First-principles data

Within DFT-r2SCAN, a neutral P interstitial (P_i) in BaPdP in P2_13, #198 (24-atom simulation cell) is found to have a largest atomic shift in the host crystal of 0.647 Å.
Within BEEF-vdW, V substituting for Ti in ScTiNi in P-62m (1 in 9) (remark: doubtful: it includes the strain energy of another functional's geometry) is found to have an energy of substitution of 0.52 eV.